First-principles data

Crystal, System, Method, Remark, "Lowest segregation energy, referenced to a substitutional site in bulk MoSi₂ (negative values favour segregation) [eV]"
"As-on-Si substitution at the tetragonal-MoSi₂(110)/wurtzite-AlN(0001̄) coincidence interface, N-terminated on the AlN side", "1 solute per 0.71 nm², 4:9 surface unit cell match, twist angle 0.1°, AlN strain -2.8% and -3.1%", DFT (PBEsol), "not checked against measurements; an idealized interface, with no sites tried inside the AlN", -0.47